Simulation summary

bare W(110), surface W atom (bonded to 10 W, and to C of the adsorbate; 0.1 Å above the adsorbate-free surface's top heavy atom) beside intact adsorbed pyridine, coverage 0.88 per nm²
functional: r2SCAN on r2SCAN+rVV10 geometries
Bader charge of W (ground state): 0.32 e
Bader charge of W (with the core hole, counting its charge): -0.27 e